We ran r²SCAN on S substituting for Si at the Σ5 (310)[001] symmetric tilt grain boundary in fluorite NiSi2 (substituting for Si 2.0 Å from the boundary plane, one solute atom per 0.92 nm²) (remark: not checked against measurements; the solute relaxes over 1 Å off that site) and found that its bulk-to-segregation-site energy difference for the solute, substitutional in bulk NiSi₂ as reference (negative = exothermic segregation) is -0.67 eV.